Simulation summary

formula	symmetry	case	functional	result
monoclinic FeMnB	C2/m	-	r2SCAN	largest atomic moment 2.55 μB; magnetisation 0.00 T; size of the spin polarisation at Fermi level 0.00 %; lead of parallel spins over the best other order -5 meV per magnetic atom
NaZnAl2N3	Pbam	-	r2SCAN	magnetic moment 0.00 μB/atom
monoclinic Y3Gd2CaKO5Cl6	Cm	-	HSE06	calculated band gap 1.11 eV
tetragonal SnTeO4	I4/mcm	-	r2SCAN+rVV10	formation energy -1.22 eV/atom
Mg3Cd2O5	R-3m	-	r2SCAN	volume 10.8 Å³/atom
NiFe5In6O18	P-62m	-	r2SCAN+U+rVV10	bulk modulus 189 GPa
hexagonal OsFe3Zr2	P6_3/mmc	-	r2SCAN+rVV10	density 9.82 g/cm³; energy above competing phases 34 meV/atom; cohesive energy 6.16 eV/atom; states at Fermi level 0.53 per eV per atom
orthorhombic Ga3BiO6	P2_12_12_1	without spin polarization	r2SCAN+U+rVV10	formation energy -1.94 eV/atom
triclinic phosphorus monoxide (PO)	P-1	-	HSE06+D3	bulk modulus in HSE06 33 GPa; shear modulus in HSE06 16 GPa; Young's modulus in HSE06 42 GPa
orthorhombic VZrSbO7	Pnma	-	r2SCAN+rVV10	volume 14.4 Å³/atom
FePdSb4	P21/c	double counting: fixed, kelvin: 600	PBEsol+DMFT at 600 K with a fixed double counting	magnetic ions' share of the states at the poorer edge of the gap by DMFT, taken as 0 if there is no gap or a wide band sets it 0.00 %
Li3CuTe2	P-4m2	(201) surface	r2SCAN+rVV10	surface energy 0.39 J/m2
Mn2Co5Sn	Cmmm	-	r2SCAN	density 8.66 g/cm³; energy above competing phases 46 meV/atom; cohesive energy 4.25 eV/atom; states at Fermi level 0.22 per eV per atom
cubic perovskite strontium metasilicate	-	-	AFQMC on cohesion (against r2SCAN)	correction by AFQMC to the cohesive energy -0.02 eV per atom
Mg2InC	P21/m	-	r2SCAN	formation energy -0.04 eV/atom
orthorhombic PdCuO2	Cmme	-	r2SCAN+U	bulk modulus 172 GPa